Calculations on MgZnC in F4̄3m, #216 (superlattice period 1 + 1) with DFT (LDA) yield a polycrystalline transverse sound velocity of 4.217 km/s and a Debye temperature derived from elastic moduli of 615.8 K.
With hybrid DFT (HSE06), we obtain for MgGeAs2 in I-42d a V/N of 24.6 Å^3/atom.